According to LDA (VWN), GeCl3 in R-3, rhombohedral has a theoretical band-gap energy of 3.35 eV.
According to GGA-PBEsol, Ba2WInO6 in Fm-3m has a theoretical band-gap energy of 0.00 eV.